DFT results

Compound & Symmetry & System & Theory & Remark & Result \\
\hline
extra Tl atom in organosilicate glass (SiCOH) with CH2 as a quarter of its bridges & - & charge +1, mean over cells & r2SCAN & the glass is a bond-switching model & Bader charge of Tl at the migration saddle point 0.84 e; N↑ − N↓ at the saddle point of migration 0 μ_B; first-neighbor distance of Tl at the saddle point for migration 2.52 Å; E_strain of the glass (transition state of migration) 0.48 eV \\
GaAs & F-43m & substitutional Tl on the Ga site at the (111) extrinsic stacking fault, charge 0 & r2SCAN (VASP) & - & net atomic charge of Tl from Bader analysis, site nearest the fault plane 0.4 e; closest thallium–arsenic contact at the position nearest the plane of the fault 2.632 Å; off-center displacement of Tl at the site closest to the fault plane 0.00 Å; Bader charge on Tl in the bulk-like region far from the fault 0.4 e; distance from Tl to its nearest As neighbor in the bulk-like region far from the fault 2.635 Å; distance of the Tl atom from its ideal site in the bulk-like region far from the fault 0.00 Å \\